Simulation summary

RhSi (space group Pnma), one C atom captured by the Si monovacancy by r2SCAN meta-GGA (remark: not checked against measurements) => log₁₀(N_vac/N_host) for a trapped C fraction of 0.5 at T = 100 °C -29.0, log₁₀(N_vac/N_host) for a trapped C fraction of 0.5 at T = 400 °C -16.3, log₁₀(N_vac/N_host) for a trapped C fraction of 0.5 at T = 800 °C -10.5